formula & symmetry & case & functional & mean bond length d_N–Ge over 3 bonds of the defect N that forms the shortest single N–Ge contact [Å] & avg. N–Ge separation (3 Ge neighbours, N of the defect more distant from its closest Ge) [Å] \\
\hline
rutile GeO2 & P42/mnm & N on O's site next to N on O's site, charge -1, C1 symmetry & RPBE at r2SCAN's lattice & 1.860 & 1.862 \\